First-principles data

Formula	Case	Method	Remark	Initial-state effect on the Al 2p3/2 CLBE shift, referenced to Al bonded to 3 C in AlMe3 vapor [eV]
hydroxylated (0001) surface of hexagonal La₂O₃ with 10.0 OH groups per nm²	Al atom (in C2H6Al; bonded to 2 C, and to 2 O of the surface) of the adsorbed product of the step O-H* + AlMe3 → O-AlMe2* + CH4, coverage 0.83 per nm²	r2SCAN ΔSCF on r2SCAN+rVV10 geometries	not checked against measurements; one of several forms of this termination; the surface is metastable, as it has a lower form; the product may have lower forms	-1.84